Calculated properties

Li2ZrP2 (P-3m1) was studied in HSE06+D3, where its net magnetic moment μ equals 0.00 Bohr magnetons per atom. Within r²SCAN+rVV10, monoclinic Na2SnSe3 (P2_1/c) is found to have a net magnetic moment μ of 0.00 Bohr magnetons per atom. Within LDA, orthorhombic CaGeN2 (Pna2_1) is found to have a net magnetic moment μ of 0.00 Bohr magnetons per atom. Within r²SCAN, AcPa2Pt3P3 (P-6m2) is found to have a net magnetic moment μ of 0.00 Bohr magnetons per atom.